Calculated properties

With GGA-PBEsol, we obtain for α-Zr a Debye temperature ΘD from the average sound velocity of 257.4 K. In experiments on Zr (P63/mmc), the Debye temperature is 292 K (0 K, calorimetric, low-temperature limit). With GGA-PBEsol, we obtain for WC-type CMo (2.5 GPa) a Debye temperature ΘD from the average sound velocity of 827.3 K. Measurements on CMo (phase not stated) at ambient pressure find a Debye temperature of 620 K. Calculations on NiAs-type BiNi with GGA-PBEsol yield a Debye temperature ΘD from the average sound velocity of 242.4 K. Calculations on CHf2N in P4/mmm with GGA-PBEsol yield a Debye temperature ΘD from the average sound velocity of 566.4 K. With GGA-PBE, we obtain for Mo2Nb in I4/mmm a Debye temperature ΘD from the average sound velocity of 420.9 K. Calculations on BaCO3 in R3m with GGA-PBEsol yield a Debye temperature ΘD from the average sound velocity of 314.2 K. With GGA-PBE, we obtain for ordered Zn0.5Hg0.5Te in P-4m2 a Debye temperature ΘD from the average sound velocity of 163.6 K. With GGA-PBEsol, we obtain for ordered Si0.5Ge0.5 in P-6m2 a Debye temperature ΘD from the average sound velocity of 448.9 K. Calculations on monoclinic O2Zr in P21/c (6 GPa) with GGA-PBEsol yield a Debye temperature ΘD from the average sound velocity of 590.7 K. Calculations on hcp Ti (15 GPa) with GGA-PBEsol yield a Debye temperature ΘD from the average sound velocity of 395.6 K. Experimentally, Ti (α, P63/mmc) at ambient pressure has a Debye temperature of 420 K (calorimetric). Calculations on α-SiZr in Pnma with GGA-PBEsol yield a Debye temperature ΘD from the average sound velocity of 530.8 K. Calculations on fergusonite LaNbO4 in C2/c (8 GPa) with GGA-PBEsol yield a Debye temperature ΘD from the average sound velocity of 460.5 K.